Ti2TcGa (P4/mmm); r²SCAN; volume 15.2 Å³ per atom
SrAl2Po4 (Cccm); r2SCAN+rVV10; volume 35.7 Å³ per atom
NaAg2Np3S8 (R3m); r2SCAN+rVV10; volume 24.7 Å³ per atom
LaMg$_{7}$Al$_{5}$ (Imm2); r²SCAN; volume 20.9 Å³ per atom
Ba$_{2}$MgPt$_{2}$Sn$_{3}$ (Cm); r²SCAN; volume 27.1 Å³ per atom
Sr2Pd4PtGe3 (P-4m2); r²SCAN; volume 19.8 Å³ per atom
Ca$_{2}$RhIrZn (Imm2); r²SCAN; volume 20.3 Å³ per atom
Na$_{2}$Sr$_{3}$PbO$_{6}$ (C2/m); r²SCAN; volume 15.1 Å³ per atom
Cu2IrS4 (Imma); r²SCAN; volume 16.9 Å³ per atom
SrCa$_{2}$BiP (P4/mmm); r2SCAN+rVV10; volume 33.4 Å³ per atom
C$_{15}$H$_{14}$O$_{5}$ (P$\bar{1}$); r2SCAN+rVV10; volume 9.1 Å³ per atom
Ba6SbTe2I3 (C2/m); r2SCAN+rVV10; volume 43.0 Å³ per atom